Crystal & Symmetry & System & Method & Remark & Result & lab value \\
\hline
Eu2Au4GaGe3 & P-4m2 & - & MACE-MPA-0 (machine-learned potential) & - & enthalpy of formation -0.5 eV per atom & - \\
monoclinic Y$_{2}$Cr$_{2}$Si$_{3}$ & C2/m, monoclinic & - & PET-OMat-S (machine-learned potential) & - & polycrystalline shear modulus in the Voigt-Reuss-Hill approximation 31.42 GPa; VRH-averaged elastic modulus E 84.49 GPa; polycrystalline Poisson's ratio ν (Hill average) 0.345; longitudinal acoustic velocity (polycrystalline average) 5.378 km s⁻¹; polycrystalline shear wave velocity 2.619 km s⁻¹; Debye temperature (elastic) 328.5 K & - \\
monoclinic Pb$_{2}$ZrSnO$_{6}$ & Pm, monoclinic & +0.75% (001) biaxial strain & HSE06@PBE & - & theoretical lowest direct band-gap energy E$_{dir}$ 3.713 eV & - \\
rhombohedral CdBiSeS & R3m, rhombohedral & - & LDA & doubtful & mean magnitude of the group velocity on the Fermi surface 6.079 10⁵ m/s & - \\
Sr2MnReO6 & Fm-3m & - & AM05 & doubtful & net magnetization 0.3 μB per atom & Sr2MnReO6 (double perovskite, P21/c): saturation moment per atom 0.28 μB (4.2 K, at 5 T) \\
LiLa2NbO6 & P21/c & - & optB88-vdW & doubtful & hole effective mass m$_{h}$* harmonically averaged over directions 2.406 m_0 & - \\
monoclinic C$_{22}$H$_{12}$S$_{2}$ & P2$_{1}$, monoclinic & at 4 GPa & r2SCAN+D3(BJ) & - & maximum first-shell C–neighbour separation r$_{max}$ 1.434 Å; volumetric strain -16.32 % & - \\
orthorhombic BaSrMg$_{2}$In$_{6}$ & C222, orthorhombic & - & r²SCAN & - & maximum first-shell Ba–neighbour separation r$_{max}$ 3.962 Å & - \\
rhombohedral CuIn$_{4}$MnSe$_{8}$ & R3m, rhombohedral & - & GGA-PBEsol & - & net magnetization 0.3 μB per atom & - \\
orthorhombic Zr$_{3}$Pt & Cmcm, orthorhombic & - & optB86b-vdW & - & theoretical energy band gap 0.0 eV & - \\
CoAu6 & R-3m & - & PET-OMat-S (machine-learned potential) & - & min. optical phonon freq. at Γ (imag. as negative) 10.69 1/cm & - \\
trigonal Li$_{2}$MoF$_{6}$ & P312, trigonal & -0.5% (0001) biaxial strain & r²SCAN & - & perpendicular strain ε$_{⊥}$ along the (0001) normal 0.373 % & - \\